{"formula": "CdZn3S3Se", "sg": "Cm", "case": "(010) surface, 5.9 Å film", "xc": "PBEsol", "ionization potential [eV]": 6.09}
{"formula": "PbSnO3(1 0 0)", "sg": "C2/m", "case": "slab thickness = 12.6 Å", "xc": "HSE06", "ionization potential [eV]": 7.31}